crystal	space group	system	method	remark	HSE06 conduction band offset at the most stable surface relative to Si [eV]	min(CBO, VBO) vs. Si (HSE06) [eV]
monoclinic PrMnO4	P21/c	(110) face, against: Si	band alignment (HSE06, as a correction to r2SCAN+rVV10)	about 0.4 eV less on a face of like energy; 4f levels left out	-0.03	-0.03